Calculated properties

Within r2SCAN, strontium gold arsenide (SrAuAs) (#194) is found to have a Q_LSP (−ε′/ε″) at 300 nm of 0.00, an optical reflectivity at a wavelength of 300 nm of 36 %, a visible light transmission (VLT) at 10 nm film thickness of 24 % and a reflectivity difference ΔR between polarisations at λ = 300 nm of 17 points.